DFT results

Q: What does PBEsol on r2SCAN geometries give for an extra Ni atom in amorphous Y2O3 (charge +3, Fermi level at mid-gap, mean over cells' lowest sites) (remark: not checked against measurements; a learned potential made the glass; the glass settled further in some cells)?
A: The formation energy in the Ni-rich limit (bulk Ni reference) is 3.21 eV and the E_sol (ref. free Ni atom) is -2.25 eV.

Task: estimate the r2SCAN meta-GGA result for Ru on the Si site (Ru_Si) in IrSi (Pnma, No. 62) (remark: not checked against measurements).
Answer: dissolution energy of Ru with elemental bulk Ru and Si as reference states 3.61 eV

Q: What does optB86b-vdW on r2SCAN geometries give for Ag on the Mo site (Ag_Mo) in Mo3Al (Pm-3n, No. 223) (remark: not checked against measurements)?
A: The dissolution energy of Ag with elemental bulk Ag and Mo as reference states is 2.37 eV.

Task: estimate the PBEsol on rescaled r2SCAN geometries result for C trapped at a vacancy in Au (Fm-3m, No. 225) (C next to 5 Au, including the vacancy's formation, C taken from diamond) (remark: not checked against measurements).
Answer: solution energy without ZPE correction 4.52 eV